Within r2SCAN, a (110) film of Pt₄Co₅ (thickness ≈ 11 Å, indexed as {100} in the underlying cubic cell, Fe substituted for the outermost Co) is found to have a WF of 4.96 eV.